Simulation summary

| crystal | symmetry | case | theory | remark | surface formation energy [J/m^2] | experiment |
|---|---|---|---|---|---|---|
| tetragonal FeGa₃ (100) surface | No. 136 | film thickness 9.3 Å | PBEsol | doubtful | 2.0 | - |
| fcc Cu (111) surface | - | film thickness 10.3 Å | PBE | - | 1.3 | Cu (Fm-3m): mean surface energy = 1.7 J/m² (approximate, solid-vapour) |
| W2Si3Ge | Amm2 | (010) surface, 4.6 Å film | LDA | doubtful: it includes the strain energy of another functional's geometry | 2.4 | - |
| hcp Fe (101̄1) surface | No. 194 | film thickness 5.6 Å | MEAM (force field) | - | 2.3 | Fe (α (bcc), Im-3m): mean surface energy = 2.2 J/m² |
| cubic RuCoZnGe (110) surface | No. 216 | film thickness 6.2 Å | PBE | doubtful: it includes the strain energy of another functional's geometry | 1.7 | - |
| tetragonal TiNbO₄ (100) surface | No. 119 | film thickness 3.9 Å | SevenNet-l3i5 (machine-learned potential) | - | 0.5 | - |
| trigonal MgCd₂ZnS₄ (112̄0) surface | No. 156 | film thickness 8.0 Å | PBEsol | - | 0.4 | - |
| beta-Sn (110) surface | - | film thickness 8.2 Å | SevenNet-0 (machine-learned potential) | - | 0.4 | Sn (I41/amd): mean surface energy = 0.685 J/m² (in Sn vapour, wire stretching) |
| tetragonal RhCu₂ (001) surface | No. 139 | film thickness 10.9 Å | PW91 | doubtful: it includes the strain energy of another functional's geometry | 1.6 | - |
| orthorhombic Ga₅PAs₂Sb₂ (100) surface | No. 44 | film thickness 4.2 Å | PET-MAD-S 1.6 (machine-learned potential) | - | 0.5 | - |
| tetragonal AlTaO₄ (110) surface | No. 109 | film thickness 9.2 Å | vdW-DF-C09 | doubtful: it includes the strain energy of another functional's geometry | 1.6 | - |
| cubic VFe₂Al (110) surface | No. 225 | film thickness 8.0 Å | PET-OMat-S (machine-learned potential) | - | 2.7 | - |
| Ru2HgSi | P4/mmm | (110) surface, 4.1 Å film | PBEsol | - | 2.0 | - |
| monoclinic ZnTa₂O₆ (001) surface | No. 5 | film thickness 11.7 Å | PBEsol | - | 1.4 | - |
| hexagonal close-packed Pt (101̄0) surface | - | film thickness 4.8 Å | MEAM (force field) | - | 1.3 | Pt (Fm-3m): mean surface energy = 2.28 J/m² (solid at melting point) |
| rutile SnO2 | P42/mnm | (110) surface, 13.5 Å film | LDA | doubtful: it includes the strain energy of another functional's geometry | 1.4 | - |
| WC-type VN (112̄0) surface | No. 187 | film thickness 8.1 Å | MACE-MPA-0 (machine-learned potential) | - | 2.1 | - |
| orthorhombic CoNiSi (100) surface | No. 62 | film thickness 9.8 Å | PBEsol | - | 2.6 | - |
| trigonal Ga₂AlP₃ (112̄0) surface | No. 156 | film thickness 5.8 Å | PET-OMAD-S (machine-learned potential) | - | 1.0 | - |
| AgGaSeTe | P3m1 | (11-20) surface, 7.7 Å film | PBE+D3(BJ) | doubtful: it includes the strain energy of another functional's geometry | 0.0 | - |
| rock-salt HfN (001) surface | No. 225 | film thickness 4.5 Å | PBE | - | 1.5 | - |
| LaVN2F2 | Imma | (110) surface, 8.0 Å film | PET-MAD-S 1.6 (machine-learned potential) | - | 0.7 | - |
| galena (PbS) | - | (001) surface plane, film thickness 14.9 Å | r²SCAN | - | 0.2 | - |
| cubic NbCd₃ (111) surface | No. 221 | film thickness 9.8 Å | r²SCAN | - | 1.4 | - |